Compound & Space group & System & Theory & Remark & Result \\
\hline
PdFeOTe & P4/nmm & (101) surface, 7.0 Å film & r²SCAN & doubtful & surface energy per unit area 0.76 J/m^2 \\
orthorhombic Cu$_5$Pt$_6$Sb & Immm, No. 71 & (001) slab, 5.9 Å film & GGA-PBEsol & - & surface energy per unit area 2.23 J/m^2 \\
scheelite-type SrMoO4 & I41/a & In substituting for Sr, 1 in 4 & DD-r2SCANH & - & calculated largest spacing between adjacent energy levels near the Fermi level 3.231 eV; calculated energy gap between occupied and unoccupied states 1.737 eV; net μ$_{spin}$ per cell 1 Bohr magnetons; largest atomic spin magnetic moment 0.502 Bohr magnetons \\
trigonal Al$_4$In$_2$P$_5$As & P3m1, No. 156 & neutral antisite As on the P sublattice (As$_{\mathrm{P}}$) (site 4 of 5), 48-atom cell, from the pure elements & LDA & doubtful: it includes the strain energy of another functional's geometry & formation energy E$_f$ 0.11 eV \\
hexagonal ZnPtSr & P6$_3$/mmc, No. 194 & Ga incorporated on the Zn sublattice (Ga$_{\mathrm{Zn}}$), 1 in 8 & r²SCAN & doubtful & near-Fermi-level density of states (DOS, window half-width ≈ 0.4 eV) 0.355 states/eV per atom \\
monoclinic Ag$_6$YMg$_5$ & P2/m, No. 10 & - & PET-OMAD-S (machine-learned potential) & - & bulk modulus B$_0$ 66 GPa \\
PdCo & - & (10-10) surface slab, about 9 Å thick ({211} on the underlying cubic axes), with Cu for the outermost Pd & HSE06 & - & net spin moment 1.13 μ_B/atom \\
tetragonal NiPdPt$_3$Fe$_5$ & P4mm, No. 99 & - & EAM (force field) & without LO-TO splitting & ω$_{max}$(Γ) 293 cm-1 \\
monoclinic Cr$_2$ScTe$_4$ & C2/m, No. 12 & (001) slab, 12.2 Å film & HSE06 & - & calculated VBM–CBM gap 0.00 eV \\
LiBaBi & P63/mmc & - & PBEsol+D3(BJ) & - & calculated VBM–CBM gap 0.55 eV \\
monoclinic ordered Sn$_{0.1}$Ge$_{0.9}$ & Cm, No. 8 & In incorporated on the Ge sublattice (In$_{\mathrm{Ge}}$) (site 4 of 5), 1 in 27 & GAM & doubtful: it includes the strain energy of another functional's geometry & ΔE$_{sub}$ 0.89 eV \\
rhombohedral CuNiCa$_2$ & R3m, No. 160 & (11-20) slab, 4.0 Å film & HSE06 & - & near-Fermi-level density of states (DOS, window half-width ≈ 0.2 eV) 0.469 states/eV per atom \\
rhombohedral YSiO & R-3m, No. 166 & (11-20) slab, 5.6 Å film & rev-vdW-DF2 & doubtful: it includes the strain energy of another functional's geometry & surface energy per unit area 1.48 J/m^2 \\
ScTa2VRu4 & P4/mmm & - & r2SCAN+rVV10 & - & calculated VBM–CBM gap 0.00 eV \\
MgCdTe2 & Pmc21 & (110) surface, 4.0 Å film & MACE-MPA-0+D3(BJ) (machine-learned potential) & - & surface energy per unit area 0.34 J/m^2 \\
Ir2Cu3 & R-3m & - & GGA-PBEsol & without LO-TO splitting & ω$_{max}$(Γ) 259 cm-1 \\